Simulation summary

r²SCAN predicts that the (32-51) surface of W6Mo (space group R-3) has a surface energy of 3.72 J/m².

r²SCAN predicts that CrB-type YSi (space group Cmcm) has a bulk modulus of 93 GPa.

r²SCAN gives the (10-12) facet of AlCr<sub>2</sub>C MAX phase a work function of 4.16 eV.

r²SCAN gives Be<sub>5</sub>Te<sub>3</sub>Se<sub>2</sub> (space group C2) a net moment of 0.00 μB per atom.

r²SCAN with the coupling to phonons predicts that Cu<sub>2</sub>MgY<sub>2</sub> (space group P4/mbm) has a Sommerfeld coefficient γ in r2SCAN, with any correction for spin-orbit coupling of 22.63 mJ/(mol K²).

r²SCAN gives AlLiS<sub>2</sub> (space group I-42d) a shear modulus of 25 GPa and a Young's modulus of 63 GPa.

r²SCAN gives the (1 0 0) facet of PbTl<sub>2</sub>O<sub>4</sub> (space group Fd-3m) (remark: may be polar) a surface energy of 0.59 J/m².

r²SCAN predicts that the (10-10) facet of Co<sub>4</sub>Mn<sub>3</sub>Ge (space group R-3m) has a work function of 4.28 eV.

r²SCAN+rVV10 gives SrAs<sub>2</sub>P (space group C2/m) a density of 4.64 g/cm³, an energy above competing phases of 11 meV/atom and a cohesive energy of 3.66 eV/atom.

r²SCAN gives the (100) surface of B2 RhGa (space group Pm-3m) a surface energy of 1.52 J/m².

r²SCAN+rVV10 gives GeSe<sub>2</sub> (space group P-3m1) a net moment of 0.00 μB per atom.

r²SCAN predicts that InNi<sub>2</sub>Y<sub>4</sub>B<sub>6</sub> (space group R-3m) has a density of 5.79 g/cm³, an energy above competing phases of 42 meV/atom, a cohesive energy of 5.61 eV/atom and a states at Fermi level of 0.28 per eV per atom.

r²SCAN gives NaLiS (space group P4/nmm) a net moment of 0.00 μB per atom.

r²SCAN predicts that Ir<sub>3</sub>NdB<sub>2</sub> (space group P6/mmm) has an energy of formation of -0.71 eV per atom.

r²SCAN predicts that MnMg<sub>2</sub>F<sub>6</sub> (space group P4<sub>2</sub>/mnm) (remark: the magnetic order is undecided) has a net moment of 0.56 μB per atom.

r²SCAN+rVV10 gives BaSr5O6 (space group C2/m) a net moment of 0.00 μB per atom.

r²SCAN gives the (0 0 1) facet of La<sub>4</sub>C<sub>5</sub>Cl<sub>2</sub> (space group C2/m) a surface energy of 0.83 J/m².

r²SCAN+U predicts that V<sub>2</sub>Cd<sub>3</sub>O<sub>8</sub> (space group C2/m) has a density of 5.48 g/cm³ and an energy above competing phases of -4 meV/atom.

derived from AMSET without the carriers' screening of phonons (r²SCAN's bands fitted to HSE06's, with spin-orbit coupling), and from the phonons' Boltzmann equation (r²SCAN) predicts that Na<sub>5</sub>SiAs<sub>3</sub> (space group P2<sub>1</sub>/c) has a peak figure of merit with holes at 600 K for the lattice scaled from 300 K of 0.323.

HSE gives ZnCdMg<sub>2</sub>O<sub>4</sub> (space group Pmn2<sub>1</sub>) a theoretical band gap of 3.14 eV.

Boltzmann equation in r²SCAN predicts that Al2SiTe (space group I-42d) has a share of the lattice thermal conductivity that is tunnelling between modes at 300 K by the Boltzmann equation in r2SCAN of 0.67 %, a ratio of the best direction's lattice thermal conductivity to the worst's at 300 K by the Boltzmann equation in r2SCAN of 1.10, a lattice thermal conductivity in its worst direction at 300 K by the Boltzmann equation in r2SCAN of 14.77 W/(m K), a mean width of the phonons, as a share of their frequency, at 300 K by the Boltzmann equation in r2SCAN of 0.67 % and a mean lattice thermal conductivity at 300 K by the Boltzmann equation in r2SCAN of 15.78 W/(m K).

r²SCAN gives Hg<sub>5</sub>IrY<sub>6</sub> (space group Immm) a theoretical band gap of 0.00 eV.

HSE06+D3 predicts that As<sub>2</sub>S<sub>3</sub> (space group Pnma) has an energy of formation of -0.12 eV per atom. Measurements on As2S3 (α, orpiment, P21/c) find a formation enthalpy of -0.178 eV/atom (298.15 K).

r²SCAN predicts that the (2 0 -1) facet of InMnAgTe<sub>3</sub> (space group Cm) has a surface energy of 0.32 J/m².